First-principles data

Task: estimate the the study of a defect (r²SCAN, against HSE06's band edges) result for a titanium-for-silicon substitution in Si19Te8 in No. 161.
Answer: defect's formation energy in mid-gap, under the growth that favours it 2.05 eV

Task: estimate the the study of a defect (r²SCAN+rVV10, against HSE06's band edges, with one trapped carrier's self-interaction removed) result for a nitrogen-for-selenium substitution in Cd5SeS4 in No. 160.
Answer: defect's formation energy in mid-gap, under the growth that favours it 2.71 eV

Task: estimate the the study of a defect (r²SCAN, against HSE06's band edges) result for a sodium-for-magnesium substitution in MgTiN2 in No. 166.
Answer: defect's formation energy in mid-gap, under the growth that favours it 1.33 eV

Q: What does the study of a defect (r²SCAN+rVV10, against HSE06's band edges) give for a chlorine interstitial defect in BeGeSb2 in No. 122?
A: The defect's formation energy in mid-gap, under the growth that favours it is 3.60 eV and the interstitial's formation energy in mid-gap, from its element is 1.04 eV.

Task: estimate the the study of a defect (r²SCAN, against HSE06's band edges) result for a lead-for-calcium substitution in CaTi2O5 in No. 59.
Answer: defect's formation energy in mid-gap, under the growth that favours it 0.24 eV

Task: estimate the the study of a defect (r²SCAN, against HSE06's band edges) result for an arsenic-for-germanium substitution in In4GeS4 in No. 205.
Answer: defect's formation energy in mid-gap, under the growth that favours it -0.33 eV

Q: What does the study of a defect (r²SCAN+rVV10, against HSE06's band edges) give for a vanadium-for-silicon substitution in SiSe2 (silicon(IV) selenide) in No. 72?
A: The defect's formation energy in mid-gap, under the growth that favours it is 0.77 eV.

Q: What does the study of a defect (r²SCAN+rVV10, against HSE06's band edges) give for interstitial Ni in Cu2CdGeTe3Se in Cm?
A: The defect's formation energy in mid-gap, under the growth that favours it is 1.77 eV and the interstitial's formation energy in mid-gap, from its element is 1.24 eV.

Q: What does the study of a defect (r²SCAN+rVV10, against HSE06's band edges) give for a cobalt-for-tin substitution in In6SnBr8 in No. 148?
A: The defect's formation energy in mid-gap, under the growth that favours it is 0.56 eV.

Q: What does the study of a defect (r²SCAN+rVV10, against HSE06's band edges, with one trapped carrier's self-interaction removed) give for an antimony-for-tellurium substitution in Cd4Te3Se in No. 25?
A: The defect's formation energy in mid-gap, under the growth that favours it is 0.81 eV.

Q: What does the study of a defect (r²SCAN, against HSE06's band edges) give for C on As's site in BeGeAsP in Cc?
A: The defect's formation energy in mid-gap, under the growth that favours it is 1.91 eV.

Q: What does the study of a defect (r²SCAN+rVV10, against HSE06's band edges) give for a sodium interstitial defect in Zn4Te3Se in No. 215?
A: The defect's formation energy in mid-gap, under the growth that favours it is 0.66 eV and the interstitial's formation energy in mid-gap, from its element is -0.47 eV.